formula & system & theory & remark & ΔE$_{ads}$ (negative means binding) [eV] \\
\hline
SiH$_4$ adsorbate on clean α-quartz SiO$_2$(0001), siloxane-terminated & molecular adsorption, coverage 0.70 nm⁻² & RPBE-D3//r²SCAN+rVV10 & not checked against measurements & -0.19 \\
SiMe3(NHSiMe3) adsorbed on Si(100)-(2×1), with one OH and one H on each dimer, and every OH on the same side of the row & molecular adsorption, coverage 0.85 nm⁻² & RPBE-D3//r²SCAN+rVV10 & not checked against measurements & -0.84 \\